ordered Ge0.5Si2.5N4 (R-3m, #166), neutral V_Si (6-fold site), 28-atom cell, from the pure elements / DFT (PBEsol) / defect formation enthalpy ΔHf: 9.42 eV